DFT results

Within r2SCAN+rVV10//rev-vdW-DF2, opening of the adsorbed cyclo[C(CHCH)CCCHCH] ring into CHCHCCHCHCC* on Al-terminated NiAl(100) (remark: the same calculation in rev-vdW-DF2 missed its lab check) is found to have an activation barrier from the adsorbed reactant of 1.84 eV. the reaction HCOOH* → HCOO* + H* on Ir(111) precovered with 1.9 (MeCp) per nm² (1.61 nm² cell) was studied in optB88-vdW//rev-vdW-DF2 (remark: the same calculation in rev-vdW-DF2 missed its lab check on clean surfaces' barriers), where its activation barrier from the adsorbed reactant equals 0.16 eV and its reverse activation barrier from the separately adsorbed products equals 0.80 eV. the dissociation of adsorbed CH$_3$CH(CH$_3$)OH into adsorbed CH$_3$CH(CH$_3$)O and H on Pt(111) was studied in RPBE//rev-vdW-DF2 (remark: the reactant is unbound in this method, so this means little), where its activation barrier from the adsorbed reactant equals 1.02 eV. Within rev-vdW-DF2, the reaction MoH2Cp2* → MoHCp2* + H* on Mo(110) precovered with 6.8 O per nm² (cell cross-section 1.75 nm^2) (remark: this method missed its lab check on clean surfaces' barriers; an adsorbate's ring lies on the surface, and has nearly left its metal) is found to have an activation barrier from the adsorbed reactant of 0.13 eV. the splitting of surface-bound CH$_3$CH$_2$I into surface-bound CH$_2$CH$_2$I and one H adatom on Ru(0001) with C6H5C2H5 preadsorbed at an areal density of 1.3 nm⁻² (1.59 nm² cell, PhEt: ethylbenzene) was studied in r2SCAN+rVV10//rev-vdW-DF2 (remark: the same calculation in rev-vdW-DF2 missed its lab check on clean surfaces' barriers; a reactant or product has no intact minimum; further bonds break past the saddle), where its activation barrier from the adsorbed reactant equals 0.16 eV. CH$_3$NH$_2$* → CH$_3$NH* + H* on θ-CuAl$_2$(101) (Al/Cu-terminated) was studied in r2SCAN+rVV10//rev-vdW-DF2 (remark: the same calculation in rev-vdW-DF2 missed its lab check), where its activation barrier from the adsorbed reactant equals 1.12 eV and its energy of the transition state relative to the gas-phase reactant equals -0.11 eV. Within rev-vdW-DF2, Al(CH$_3$)$_3$* → Al(CH$_3$)$_2$* + CH$_3$* on Al/Ru-terminated RuAl(110) (remark: this method missed its lab check; further bonds break past the saddle) is found to have an activation barrier from the adsorbed reactant of 0.09 eV and an energy of the transition state relative to the gas-phase reactant of -1.76 eV. the reaction MoOI* → MoO* + I* on Si-terminated Mo5Si3(110) was studied in optB88-vdW//rev-vdW-DF2 (remark: the same calculation in rev-vdW-DF2 missed its lab check), where its activation barrier from the adsorbed reactant equals 1.52 eV. the reaction Rh(CH2CHCHCH2)(Cp)* → Rh(Cp)* + CH2CHCHCH2* on Rh(211) precovered with 7.9 NH per nm² (cell cross-section 1.78 nm^2) was studied in optB88-vdW//rev-vdW-DF2 (remark: the same calculation in rev-vdW-DF2 missed its lab check on clean surfaces' barriers), where its activation barrier from the adsorbed reactant equals 0.62 eV and its energy of the transition state relative to the gas-phase reactant equals -0.53 eV. Within rev-vdW-DF2, HCl* dissociation to Cl* and H* on the Si/Ti-terminated Ti$_5$Si$_3$(0001) surface (remark: this method missed its lab check; the program warned about an electronic state; the saddle is mainly another motion than the bond's breaking) is found to have an activation barrier from the adsorbed reactant of 0.01 eV and an energy of the transition state relative to the gas-phase reactant of -0.47 eV. Within rev-vdW-DF2, the reaction Ni(CH2CHCH2)2* → Ni(CH2CHCH2)(CH2CHCH)* + H* on Ni/Si-terminated NiSi(111) precovered with 2.6 H per nm² (1.16 nm² cell) (remark: this method missed its lab check on clean surfaces' barriers; the layer rearranges into a higher form than its reference, and a lower one may exist) is found to have an activation barrier from the adsorbed reactant of 0.88 eV and an energy of the transition state relative to the gas-phase reactant of -1.44 eV. H loss from SiH$_4$* to give SiH$_3$* and H* on the Si-terminated (112) facet of tetragonal-phase WSi$_2$ already carrying 18.5 W adatoms per nm² (cell cross-section 1.24 nm^2) was studied in optB88-vdW//rev-vdW-DF2 (remark: the same calculation in rev-vdW-DF2 missed its lab check on clean surfaces' barriers; an adsorbed state may be short-lived; it may split as it lands; the surface itself rearranges; the layer rearranges into a higher form than its reference, and a lower one may exist; the layer is metastable; only an estimate, as no saddle converged), where its activation barrier from the adsorbed reactant equals 0.41 eV. the reaction Al(CH3)2(Cp)* → Al(CH3)(Cp)* + CH3* on Al-terminated Ni2Al3(10-11) was studied in rev-vdW-DF2 (remark: this method missed its lab check; an adsorbate's ring lies on the surface, and has nearly left its metal), where its activation barrier from the adsorbed reactant equals 0.52 eV. Si$_3$H$_8$* dissociation to SiH$_3$SiHSiH$_3$* + H* on the (100) face of Ni-terminated δ-Ni$_2$Si, axes chosen so that b < a < c, carrying 13.4 Si per nm² (cell cross-section 1.05 nm^2) was studied in RPBE//rev-vdW-DF2 (remark: the reactant is unbound in this method, so this means little), where its activation barrier from the adsorbed reactant equals 0.50 eV. Within RPBE//rev-vdW-DF2, the reaction SiH3Cl* → SiH2Cl* + H* on Si-terminated PtSi(011) (axes b < a < c) precovered with 4.4 PF3 per nm² (1.58 nm² cell) (remark: the layer rearranges into a lower form than its reference; the layer has a lower arrangement that the search missed; counts from the reactant's rearranged layer; the search may have missed a lower arrangement of the layer; the reactant is unbound in this method, so this means little) is found to have an activation barrier from the adsorbed reactant of 0.37 eV. the reaction Si(CH3)2(CHCH2)* → Si(CH3)2* + CH2CH* on Al/Cu-terminated η2-CuAl(001) (axes b < c < a) was studied in rev-vdW-DF2 (remark: this method missed its lab check), where its activation barrier from the adsorbed reactant equals 1.63 eV. the reaction SiCl4* → SiCl3* + Cl* on Si-terminated NiSi2(111) precovered with 15.6 Si per nm² (1.15 nm² cell) was studied in optB88-vdW//rev-vdW-DF2 (remark: the same calculation in rev-vdW-DF2 missed its lab check on clean surfaces' barriers), where its activation barrier from the adsorbed reactant equals 0.58 eV, its energy of the transition state relative to the gas-phase reactant equals 0.12 eV and its energy of the transition state less that on the clean surface, both relative to the gas equals 0.02 eV. Within optB88-vdW//rev-vdW-DF2, TiCl$_4$* dissociation to TiCl$_3$* and Cl* on CH$_3$-precovered (8.8 nm⁻²), Si-terminated C54-TiSi$_2$(111) (cell cross-section 1.36 nm^2) (remark: the same calculation in rev-vdW-DF2 missed its lab check on clean surfaces' barriers; the surface itself rearranges; an adsorbed state may be short-lived; may include a further rebuilding of the surface) is found to have an activation barrier from the adsorbed reactant of 1.65 eV. Within r2SCAN+rVV10//rev-vdW-DF2, the reaction H2* → 2 H* on Al/Sc-terminated Al3Sc(111) precovered with 16.4 Al per nm² (cell cross-section 1.16 nm^2) (remark: the same calculation in rev-vdW-DF2 missed its lab check on clean surfaces' barriers) is found to have an activation barrier from the adsorbed reactant of 0.76 eV and an energy of the transition state relative to the gas-phase reactant of 0.71 eV. the reaction cyclo[C(CH3)(SiCl2)CHCHCHCH]* → (MeCp)* + SiCl2* on Si-terminated HfSi(210) (axes b < c < a) was studied in rev-vdW-DF2 (remark: this method missed its lab check), where its activation barrier from the adsorbed reactant equals 0.45 eV. Within RPBE//rev-vdW-DF2, SiH$_4$* → SiH$_3$* + H* on Co/Si-terminated CoSi(100) with 1.9 Cp/nm² preadsorbed (cell cross-section 1.56 nm^2) is found to have an activation barrier from the adsorbed reactant of 0.21 eV, a reverse activation barrier from the separately adsorbed products of 0.40 eV and an energy of the transition state relative to the gas-phase reactant of -0.38 eV. Within RPBE//rev-vdW-DF2, the reaction Rh(CH2CHCH2)(CO)2* → Rh(CO)2* + CH2CHCH2* on Si-terminated MnP-type RhSi(011) (axes b < a < c) precovered with 7.6 CH3 per nm² (cell cross-section 1.58 nm^2) (remark: the layer rearranges into a higher form than its reference, and a lower one may exist; the saddle has no imaginary mode on a rigid slab; the search may have missed a lower arrangement of the layer; the reactant is unbound in this method, so this means little) is found to have an activation barrier from the adsorbed reactant of 0.03 eV. Within rev-vdW-DF2, SiH$_3$N(CH$_3$)$_2$(a) → SiH$_2$N(CH$_3$)$_2$(a) + H(a) on Si-terminated NbSi$_2$(10$\bar{1}$2) predosed to a coverage of 16.3 F atoms/nm² (cell cross-section 1.53 nm^2) (remark: this method missed its lab check on clean surfaces' barriers; the surface itself rearranges; it may split as it lands; the layer has a lower arrangement that the search missed; the layer rearranges into a higher form than its reference, and a lower one may exist; may include a further rebuilding of the surface) is found to have an activation barrier from the adsorbed reactant of 0.93 eV. the reaction SiIN(C(CH3)(NCH(CH3)2))(CH(CH3)2)* → SiN(C(CH3)(NCH(CH3)2))(CH(CH3)2)* + I* on Co/Si-terminated CoSi2(110) was studied in RPBE//rev-vdW-DF2 (remark: the barrier may be too low, as DFT didn't follow the whole path), where its activation barrier from the adsorbed reactant equals 0.35 eV. Within RPBE//rev-vdW-DF2, the reaction MoCl$_5$* → MoCl$_4$* + Cl* on Si-terminated Mo$_3$Si(110) precovered with 7.4 Cl per nm² (cell cross-section 1.35 nm^2) (remark: the layer rearranges into a higher form than its reference, and a lower one may exist; the reactant is unbound in this method, so this means little) is found to have an activation barrier from the adsorbed reactant of 2.67 eV. Within optB88-vdW//rev-vdW-DF2, the reaction Zr(cyclo[CCHCHCHCH])Cl3* → ZrCl3* + cyclo[CCHCHCHCH]* on Al-terminated D023-ZrAl3(110) (remark: the same calculation in rev-vdW-DF2 missed its lab check) is found to have an activation barrier from the adsorbed reactant of 1.39 eV. MoOBr* → MoBr* + O* on the Si-terminated (10$\bar{1}$1) surface of hexagonal MoSi$_2$ was studied in optB88-vdW//rev-vdW-DF2 (remark: the same calculation in rev-vdW-DF2 missed its lab check), where its activation barrier from the adsorbed reactant equals 0.42 eV. Within RPBE//rev-vdW-DF2, SiF$_2$CH$_3$* → SiFCH$_3$* + F* on Si-terminated ZrSi$_2$(021) (c < a < b) is found to have an activation barrier from the adsorbed reactant of 1.27 eV. the surface reaction SiHN(C(CH$_3$)(NCH$_3$))(CH$_3$)(ads) → Me-amd(ads) + SiH(ads) on Co(0001) (Me-amd: N,N'-dimethylacetamidinate) was studied in r2SCAN+rVV10//rev-vdW-DF2 (remark: the same calculation in rev-vdW-DF2 missed its lab check), where its activation barrier from the adsorbed reactant equals 0.28 eV. Within RPBE//rev-vdW-DF2, the reaction Al(C2H5)3* → Al(C2H5)2* + C2H5* on Al-terminated Al3Ta(110) precovered with 7.2 Cl per nm² (1.4 nm² cell) (remark: the surface itself rearranges; the layer rearranges into a lower form than its reference; the barrier may be far too high, as the path may not begin at the reactant's lowest pose; counts from the reactant's rearranged layer; the top may be too high, as its layer is in a higher form than the reactant's; may include a further rebuilding of the surface; the reactant is unbound in this method, so this means little) is found to have an activation barrier from the adsorbed reactant of 0.54 eV.